First-principles data

crystal  system  functional  remark  result
α-cristobalite SiO2(101) with 4.9 single silanols per nm²  etch step (*O)3Si(OH) + HF(g) → (*O)2SiF(OH) + *OH (HF breaking the Si-O back bond), 1.63 nm² cell  transition-state theory on ωB97M-V//r2SCAN+rVV10 with a CCSD(T) cluster correction  r2SCAN+rVV10 missed its lab check on barriers; a higher saddle may lie on the way  log10 of the rate of crossing the barrier in s⁻¹ (from the gas at 1 Torr, per free site, 25 °C) -12.9; log10 of the rate of crossing the barrier in s⁻¹ (from the gas at 1 Torr, per free site, 250 °C) -6.4; log10 of the rate of crossing the barrier in s⁻¹ (from the gas at 1 Torr, per free site, 600 °C) -3.0; log10 of the rate constant of crossing the barrier in s⁻¹ (from the adsorbed state, 25 °C) -12.1; log10 of the rate constant of crossing the barrier in s⁻¹ (from the adsorbed state, 250 °C) -1.6; log10 of the rate constant of crossing the barrier in s⁻¹ (from the adsorbed state, 600 °C) 4.1
dimer-reconstructed Si(100)-(2×1) surface with each dimer atom capped by one Cl  etch step Cl2(g) → Cl (held as an anion, near the surface but with no covalent bond to it) + Cl (on the site's own Si and its neighbour Si), with the surface's Si-Si parted (the first reaction of Cl2 near the Si-Si back bond of (*Si)2(*SiCl)SiCl), simulation cell with a 1.18 nm² cross-section parallel to the surface  transition-state theory on r2SCAN+rVV10  this method missed its lab check on barriers; another bond may react more easily  log10 of the rate of crossing the barrier in s⁻¹ (from the gas at 1 Torr, per free site, 25 °C) -6.1; log10 of the rate of crossing the barrier in s⁻¹ (from the gas at 1 Torr, per free site, 250 °C) -2.4; log10 of the rate of crossing the barrier in s⁻¹ (from the gas at 1 Torr, per free site, 600 °C) -0.4; log10 of the rate constant of crossing the barrier in s⁻¹ (from the adsorbed state, 25 °C) 0.8; log10 of the rate constant of crossing the barrier in s⁻¹ (from the adsorbed state, 250 °C) 5.4
hydrogen-passivated Ge(100)-2×1 surface with one hydrogen atom on each dimer atom  etch step (*Ge)2GeF2 + H2O(g) → (*Ge)GeF2(OH) + *GeH (H2O breaking the Ge-Ge back bond; once the site has reacted with 1 HF), computational cell spanning 1.28 nm² in the surface plane  transition-state theory on rev-vdW-DF2//r2SCAN+rVV10  r2SCAN+rVV10 missed its lab check on barriers  log10 of the rate of crossing the barrier in s⁻¹ (from the gas at 1 Torr, per free site, 25 °C) -16.1; log10 of the rate of crossing the barrier in s⁻¹ (from the gas at 1 Torr, per free site, 250 °C) -8.1; log10 of the rate of crossing the barrier in s⁻¹ (from the gas at 1 Torr, per free site, 600 °C) -3.6; log10 of the rate constant of crossing the barrier in s⁻¹ (from the adsorbed state, 25 °C) -11.8; log10 of the rate constant of crossing the barrier in s⁻¹ (from the adsorbed state, 250 °C) -1.8; log10 of the rate constant of crossing the barrier in s⁻¹ (from the adsorbed state, 600 °C) 3.4
Si(001)-(2×1):H surface, apart from the reacting sites  reaction SiCl4(g) → SiCl3* + Cl* (dissociative adsorption) at neighbouring atoms of two dimers in one row (bare Ge and bare Ge), cell cross-section 2.36 nm² parallel to the surface  transition-state theory on HSE06-D3(BJ)//r2SCAN+rVV10  r2SCAN+rVV10 missed its lab check on barriers; a barrierless path may exist  log10 of the rate of crossing the barrier in s⁻¹ (from the gas at 1 Torr, per free site, 400 °C) 2.2; log10 of the rate of crossing the barrier in s⁻¹ (from the gas at 1 Torr, per free site, 600 °C) 2.1; log10 of the rate of crossing the barrier in s⁻¹ (from the gas at 1 Torr, per free site, 800 °C) 2.2; log10 of the rate of crossing the barrier in s⁻¹ (from the gas at 1 Torr, per free site, 1000 °C) 2.2; log10 of the rate constant of crossing the barrier in s⁻¹ (from the adsorbed state, 400 °C) 9.5; log10 of the rate constant of crossing the barrier in s⁻¹ (from the adsorbed state, 600 °C) 10.1
pristine GaAs(001) c(4×4)β  reaction H2O(g) → OH* + H* (dissociative adsorption) at the two atoms of one dimer (bare As and bare As), dimer in the middle position of its block, in-plane cell area 1.28 nm²  transition-state theory on rev-vdW-DF2//r2SCAN+rVV10  r2SCAN+rVV10 missed its lab check on barriers  log10 of the rate of crossing the barrier in s⁻¹ (from the gas at 1 Torr, per free site, 400 °C) -9.6; log10 of the rate of crossing the barrier in s⁻¹ (from the gas at 1 Torr, per free site, 550 °C) -7.3; log10 of the rate of crossing the barrier in s⁻¹ (from the gas at 1 Torr, per free site, 700 °C) -5.6; log10 of the rate constant of crossing the barrier in s⁻¹ (from the adsorbed state, 400 °C) -2.3
anatase TiO2(001) with a terminal hydroxyl coverage of 4.7 OH/nm²  reaction OH* + EtSH → SEt* + H2O (surface group's replacement), cell cross-section 1.28 nm² parallel to the surface  transition-state theory on r2SCAN+rVV10  not checked against measurements; the barrier may be largely the molecule's release from another site; the products lie above the transition state  log10 of the rate of crossing the barrier in s⁻¹ (from the gas at 1 Torr, per free site, 100 °C) -0.5; log10 of the rate of crossing the barrier in s⁻¹ (from the gas at 1 Torr, per free site, 200 °C) -0.2; log10 of the rate of crossing the barrier in s⁻¹ (from the gas at 1 Torr, per free site, 300 °C) 0.0; log10 of the rate of crossing the barrier in s⁻¹ (from the gas at 1 Torr, per free site, 400 °C) 0.2; log10 of the rate constant of crossing the barrier in s⁻¹ (from the adsorbed state, 100 °C) 3.4; log10 of the rate constant of crossing the barrier in s⁻¹ (from the adsorbed state, 200 °C) 5.4
clean Si(001)-2×1, with one Sn atom just under the site  reaction GeH4(g) → GeH3* + H* (dissociative adsorption) at the two atoms of one dimer (bare Si and bare Si), 2.36 nm² cell  transition-state theory on HSE06-D3(BJ)//r2SCAN+rVV10  r2SCAN+rVV10 missed its lab check on barriers  log10 of the rate of crossing the barrier in s⁻¹ (from the gas at 1 Torr, per free site, 400 °C) 3.8; log10 of the rate of crossing the barrier in s⁻¹ (from the gas at 1 Torr, per free site, 600 °C) 3.7; log10 of the rate of crossing the barrier in s⁻¹ (from the gas at 1 Torr, per free site, 800 °C) 3.6; log10 of the rate of crossing the barrier in s⁻¹ (from the gas at 1 Torr, per free site, 1000 °C) 3.6; log10 of the rate constant of crossing the barrier in s⁻¹ (from the adsorbed state, 400 °C) 10.1; log10 of the rate constant of crossing the barrier in s⁻¹ (from the adsorbed state, 600 °C) 10.6
amorphous Ta2O5 with 4.7 OH per nm²  reaction O-HfCl3* + H2O → O-HfCl2(OH)* + HCl (co-reactant's ligand exchange; following O-H* + HfCl4 → O-HfCl3* + HCl; the grafted Hf is bonded to two O and one OH of the surface), 1.27 nm² cell  transition-state theory on RPBE//r2SCAN+rVV10  r2SCAN+rVV10 missed its lab check on barriers; a lower path may exist; one patch of a glass that a learned potential made; other bonds change too; the barrier may be largely the molecule's release from another site; the products lie above the transition state  log10 of the rate of crossing the barrier in s⁻¹ (from the gas at 1 Torr, per free site, 100 °C) -1.6; log10 of the rate of crossing the barrier in s⁻¹ (from the gas at 1 Torr, per free site, 200 °C) -0.8; log10 of the rate of crossing the barrier in s⁻¹ (from the gas at 1 Torr, per free site, 300 °C) -0.3; log10 of the rate of crossing the barrier in s⁻¹ (from the gas at 1 Torr, per free site, 400 °C) 0.2; log10 of the rate constant of crossing the barrier in s⁻¹ (from the adsorbed state, 100 °C) 4.9; log10 of the rate constant of crossing the barrier in s⁻¹ (from the adsorbed state, 200 °C) 6.6
4H-SiC(000-1) with H on all other sites  reaction NH3(g) → NH2* + H* (dissociative adsorption) at two neighbouring top atoms (bare C and bare C), cell cross-section 0.98 nm² parallel to the surface  transition-state theory on RPBE//r2SCAN+rVV10  r2SCAN+rVV10 missed its lab check on barriers; a spin crossing wasn't calculated  log10 of the rate of crossing the barrier in s⁻¹ (from the gas at 1 Torr, per free site, 1350 °C) 3.3; log10 of the rate of crossing the barrier in s⁻¹ (from the gas at 1 Torr, per free site, 1600 °C) 3.2